Calculated properties

La₅Fe₂O₁₂ (space group C2) / r²SCAN+U / formation energy -3.0 eV/atom
rubidium(I) oxide (Rb₂O) (space group P4₂/mnm) / r²SCAN+rVV10 / formation energy -1.0 eV/atom [observed: Rb2O (antifluorite, Fm-3m): formation enthalpy = -330 kJ/mol, or -1.14 eV/atom (298 K)]
Cs₂Sn₂O₃ (space group I2₁3) / DFT (PBE) / formation energy -1.4 eV/atom
(C₂H₈N)₂(Br₂)Br₂ (space group Pmna) / r²SCAN+D4 / formation energy -0.3 eV/atom
BaB₂Se₄ (space group Cc) / DFT (PBE) / formation energy -0.7 eV/atom
Zr₂AgCd (space group P4/mmm) / optB86b-vdW / formation energy -0.1 eV/atom
Sr2MgCd (space group Fm-3m) / r2SCAN meta-GGA / formation energy -0.2 eV/atom
Th₃MnSb₄N₂ (space group P4mm) / r2SCAN meta-GGA / formation energy -1.2 eV/atom
Gd₂ZnSb₄ (space group P4̄m2) / r²SCAN+rVV10 / formation energy -0.8 eV/atom
LuB₃O₆ (space group C2) / r2SCAN meta-GGA / formation energy -2.9 eV/atom
CrTiO₃ (space group Cmmm) / r²SCAN+U / formation energy -2.7 eV/atom
Ta₅In₃ (space group P4/mmm) / DFT (PBE) / formation energy 0.1 eV/atom
Cs2AgAlF6 (space group Fm-3m) / r²SCAN0 / formation energy -3.2 eV/atom
Li₃La₃Sb₄ (space group I4̄3d) / r²SCAN+rVV10 / formation energy -1.0 eV/atom
Mn2OF2 (space group I-42d) / r²SCAN+U / formation energy -2.5 eV/atom
Mn₂CrI₆ (space group Pnnm) / r²SCAN+U+rVV10 / formation energy -0.7 eV/atom